With r²SCAN, we obtain for Mn at the coincidence interface of Rh(111) with O-terminated α-quartz SiO2(0001) (one solute atom per 0.81 nm², matched at 13:4 surface cells, rotated by 13.9°, SiO2 strained by -1.5% and -1.5%) (remark: not checked against measurements; an idealized interface, with no sites tried inside the SiO2; the host has moments that may be an artifact; the fracture surfaces are metastable; the bare oxygen-rich face may have a lower form) a free-surface segregation energy of a solute from a substitutional site in bulk Rh to the Rh fracture surface (negative if bound) of -0.86 eV.
With r²SCAN+rVV10, we obtain for polar orthorhombic (Pca21) HfO2 with Ni on 6.25% of the cation sites and compensating vacancies on 3.12% of the O sites (stress-free, one quasi-random Hf30Ni2O62 cell) an average low-frequency dielectric constant at constant strain of 20.5, a low-frequency dielectric constant along [100], the long axis, at constant strain of 18.3, a static relative permittivity εr along the b axis at constant strain of 21.3 and a clamped static relative permittivity along the polar axis c of 21.9.
Calculations on the point defect As_{i} in C-type scandia with HSE (remark: a lower state may be missing; a further charge may be stable; this method missed its lab check) yield a q_max (stable charge states) of 5 e.
With r²SCAN, we obtain for the point defect B_{O} in tungsten(VI) oxide (P2_1/c) (on the 4e site with 2 W neighbours at a mean 1.91 Å) a Q_Bader(B), q = +5 of 2.43 e.
With HSE06-D3(BJ)//r²SCAN+rVV10, we obtain for the ligand transfer F* + Ga(NMe2)3 → NMe2* + GaF(NMe2)2, which hands NMe2 to a top Hf atom (originally bonded to 6 F) on (100) surface of HfF4 (1.52 nm² cell) (remark: not checked against measurements) an E_ads of the reactant prior to reaction (more negative = stronger binding) of -2.45 eV, an energy of reaction between the separated reactants and the separated products of -0.06 eV, a ΔE from separated reactants to adsorbed products, prior to desorption of -1.90 eV and a desorption energy (E_des) of the gas-phase product of 1.84 eV.
Calculations on the gas-phase dissociative electron attachment e⁻ + Ru(allyl)Cl(CO)2 → RuCl(CO)2 + allyl⁻ with ωB97M-V//ωB97X-D3(BJ) (remark: not checked against measurements) yield a thermodynamic energy threshold E_thr at 0 K of 1.78 eV.
With r²SCAN, we obtain for an O atom (bonded to 3 Ga; 3.58 Å from the defect) at an O vacancy holding one H (charge -1; as H on metal; the missing O was bonded to 4 Ga; nearest metals Ga at 1.7 Å, Ga at 2.0 Å, Ga at 2.2 Å, Ga at 2.2 Å and Ga at 3.3 Å) in amorphous In-Ga oxide (In:Ga = 1:2) (remark: such values missed their lab check; a learned potential made the glass; it may ionize in a larger cell; metals trap two of the electrons, and in HSE06 such forms are almost never as stable as charge +1) a ¹⁷O quadrupolar coupling constant C_Q of 6.04 MHz and an asymmetry parameter of the nuclear quadrupole interaction of 0.36.
With ωB97M-V//ωB97X-D3(BJ), we obtain for gaseous Mo(EtCp)(CO)2 (name: dicarbonyl(ethylcyclopentadienyl)molybdenum) (remark: a ground state's spin is unsure; spin-contaminated) a change in cation energy upon geometry optimization from the neutral structure (cation rearranges) of -0.41 eV.